First-principles data

Within r2SCAN-D4/SMD//B3LYP-D4 with no outer waters, the aqueous conversion of [Fe(C7H4O3)(H2O)4]⁺ (octahedral, sextet, ligand bound by 1 carboxyl O and 1 phenolic O) to [Fe(C7H5O3)(OH)(H2O)3]⁺ (octahedral, sextet, ligand bound by 2 carboxyl O, protonated at phenolic O) (balanced by liquid water; ligand, in any protonation state: salicylate) (remark: not checked against measurements) is found to have a standard Gibbs free energy change at 25 °C of 22.9 kJ/mol.

Within transition-state theory with Eckart tunneling on ωB97M-V//ωB97X-D3(BJ) (ωB97X-V for some structures), the gas-phase ligand exchange Ru(acac)2(CO)2 + AlH3 → RuH(acac)(CO)2 + AlH2(acac) (acac: acetylacetonate) (remark: not checked against measurements; one step's saddle wasn't found in DFT; overstated, as the saddle lies below the reactants) is found to have a common logarithm of the limiting high-pressure reaction probability per collision at 100 °C of 0.0, a common logarithm of the limiting high-pressure reaction probability per collision at 200 °C of -0.2, a common logarithm of the limiting high-pressure reaction probability per collision at 300 °C of -0.6 and a common logarithm of the limiting high-pressure reaction probability per collision at 400 °C of -1.1.

Within RPBE//rev-vdW-DF2, the decomposition of surface-bound CF₃CHO to surface-bound CF₃CO and H on Ir(111) with 3.9 coadsorbed N atoms per nm² (periodic surface cell of 1.03 square nanometres) (remark: any barrier to entering the layer is left out) is found to have a transition-state level on the energy profile, with the gas-phase reactant as zero of 0.48 eV.

Within DD-r2SCAN, the O-Si pair (O_{P}–Si_{In}) in zinc-blende InP (global-minimum configuration found for each charge state) is found to have a lowest diagonal component of the elastic dipole tensor in its principal axes, for charge state +2 and a Fermi level at the valence band edge (positive if it swells the crystal) of -11.1 eV, a middle eigenvalue of the elastic dipole tensor, charge state +2, EF at the valence band maximum (positive for lattice expansion) of -3.4 eV and a highest principal component of the elastic dipole tensor, P_max (charge state +2, Fermi level at the valence band maximum, positive for expansion of the host) of -1.6 eV.